When CH2CC* dissociation to CHCC* + H* at the (110) surface of molybdenum is calculated with r2SCAN+rVV10//rev-vdW-DF2 (remark: the same calculation in rev-vdW-DF2 missed its lab check), the activation energy from the adsorbed reactant is 0.53 eV.
When CH3C(CH)O(ads) → CH3CO(ads) + CH(ads) on Ir(111) is calculated with RPBE//rev-vdW-DF2, the activation energy from the adsorbed reactant is 0.76 eV.
When the reaction Si(CH3)(N(C(CH3)(NCH3))(CH3))* → Me-amd* + SiCH3* on Ru(0001) (Me-amd: N,N'-dimethylacetamidinate) is calculated with RPBE//rev-vdW-DF2, the activation energy from the adsorbed reactant is 0.07 eV.
When CCO* dissociation to C2* + O* at the (111) surface of rhodium is calculated with rev-vdW-DF2 (remark: this method missed its lab check), the activation energy from the adsorbed reactant is 2.68 eV.